## MgRh4Zn2Al in P4/mmm
r²SCAN results
states at the Fermi level: 0.37 per eV per atom

## Na₆SrCl₈ in Fm3̄m
r2SCAN+rVV10 results
mean Bader basin volume (Na): 9.2 Å³
mean Bader basin volume (Sr): 17.5 Å³
mean Bader basin volume (Cl): 35.4 Å³

## Y₇In₃N₂ in Cmmm
r²SCAN results
formation energy: -1.05 eV/atom

## CoTeS in P3m1
r2SCAN+rVV10 results
states at the Fermi level: 0.46 per eV per atom

## Sr₂NiHfS₅ in Cmc2₁
r²SCAN results
mean Bader charge (Sr): 1.55 e
mean Bader charge (Ni): 0.74 e
mean Bader charge (Hf): 2.25 e
mean Bader charge (S): -1.22 e

## LaPdZn4 in Pmma
r²SCAN results
quadrupole coupling size (Pd): 165 MHz
highest NQR line (Pd): 47.9 MHz

## CuMg₂F₆ in P4₂/mnm
r2SCAN+U results
energy above hull: 16 meV/atom
density: 3.81 g/cm³

## Y₃Ir₂In₄ in P6̄
r²SCAN results
states at the Fermi level: 0.57 per eV per atom

## C₁₀H₁₄AuF₃N₅O₂P in P1̄
r2SCAN+rVV10 results
mean Bader charge (F): -0.68 e

## YPd₄In₃ in P4/mmm
r²SCAN results
interband ε2 (3 eV): 9.0
interband ε2 (5 eV): 6.0

## MgTi₂Rh₅B₂ in P4/mbm
r²SCAN results
mean Bader basin volume (Mg): 4.8 Å³
mean Bader basin volume (Ti): 9.9 Å³
mean Bader basin volume (Rh): 17.8 Å³
mean Bader basin volume (B): 6.9 Å³

## Ca2GaSi in Amm2
r²SCAN results
resistivity times mean free path along worst axis: 96.2 ×10⁻¹⁶ Ω m²

## C₁₈H₁₆CoN₆O₂S₂ in P1̄
r2SCAN+rVV10 results
hole mass (along [111]): 3.5 m_e
hole mass (at 16° from a): 48 m_e

## NaRa₄Sb₃O₁₂ in Im3̄m
r²SCAN results
volume: 14.9 Å³/atom

## La₂MnNiSi₄ in Amm2
r²SCAN results
largest spin moment within a sphere: 3.37 μB

## Eu₅Si₃H in I422
r²SCAN results
volume: 25.1 Å³/atom